LuVRu₄Sn₂ [P4/mmm, no. 123], (113) surface plane
functional: DFT-r2SCAN
E_vac − E_F: 3.93 eV

CuNi3O4 [Cmmm]
functional: r²SCAN+U
remark: the magnetic order is undecided
site magnetic moment (max.): 1.66 Bohr magnetons
magnetisation μ_0M: 0.00 T

La₂TiO₅ [Cmc2₁, no. 36], (401) surface plane
functional: DFT-r2SCAN
specific surface energy: 1.02 J/m2

HgBeTe₂ [I-42d, no. 122]
functional: r²SCAN+rVV10
mean atomic volume: 27.7 Å^3/atom

Au₂SbI [P4/nmm, no. 129], spin polarization neglected
functional: r²SCAN+rVV10
ΔH_f: 0.19 eV atom⁻¹

BaMg₂P₂ [I4/mmm, no. 139]
functional: HSEsol
magnetic moment: 0.00 μB/atom

Hf₂Se₅ [C2/m, no. 12]
functional: r²SCAN+rVV10
magnetic moment: 0.00 μB/atom

NaVSe₂ [R-3m, no. 166], double counting: following, bands: r2scan, kelvin: 600
functional: r²SCAN+DMFT at 600 K
DMFT fractional weight of one magnetic ion species in the states at the poorer gap edge: 80 %

K₂TiAs₂ [Ibam, no. 72]
functional: DFT-HSE06
calculated E_g: 0.93 eV

Tl₂BeSnTe₄ [I-42m, no. 121], (100) surface plane
functional: r²SCAN+rVV10
specific surface energy: 0.32 J/m2

Sr3La2Sb4 [Pnma]
functional: DFT-r2SCAN
D_calc: 5.39 g/cm3
ΔE vs. competing phases: 34 meV per atom
crystal binding energy relative to isolated atoms: 3.97 eV atom⁻¹

AuIn₂AsTe₂ [I-42m, no. 121]
functional: DFT-r2SCAN
mean atomic volume: 32.6 Å^3/atom